Simulation summary

Compound & Space group & Case & Method & Remark & Work function [eV] \\
\hline
(11-20) hexagonal SnRh2Mg4Ge surface & P-6m2, No. 187 & thickness t = 6.6 Å & hybrid DFT (HSE06) & - & 4.11 \\
(10-10) trigonal Ni2H surface & P-3m1, No. 164 & thickness t = 10.9 Å & HSE12s & doubtful & 3.51 \\
(1 0 0) tetragonal Rh2LaSbAs surface & P4/nmm, No. 129 & thickness t = 8.8 Å & MS1 & - & 3.93 \\
(1 1 0) cubic HgPd surface & P2_13, No. 198 & thickness t = 11.0 Å & r2SCAN+SOC & - & 4.59 \\
PuTe2 & P4/nmm & (101) surface, 7.8 Å film & BEEF-vdW & - & 5.13 \\
Co3PtPd & R3m & (11-20) surface, 6.6 Å film & optPBE-vdW & - & 4.87 \\
(11-20) trigonal HfTiCrN3 surface & P3m1, No. 156 & thickness t = 6.1 Å & HSE03 & not the ground state; doubtful: this k-mesh is coarse for a metal & 3.16 \\
YWN2 & Pnma & (001) surface, 10.4 Å film & HISS & doubtful & 4.15 \\